Hf4Se5Te3 [Cm] by PBE+D3(BJ) => E_form -1.1 eV/atom
Ga2InP2As [Imm2], (010) surface, 12.0 Å film by LDA => E_vac − E_VBM 5.1 eV